{"compound": "cristobalite-like GeSe2", "space_group": "I-42d", "system": "B on Se's site", "method": "r2SCAN+rVV10 with HSE06 band edges", "remark": "a further charge may be stable", "most positive stable charge [e]": 0.00}
{"compound": "MgZnSe2", "space_group": "P-4m2", "system": "Zr on Zn's site, an ordered alloy", "method": "r2SCAN+rVV10 with HSE06 band edges", "most positive stable charge [e]": 2, "lowest stable charge state [e]": 0.00}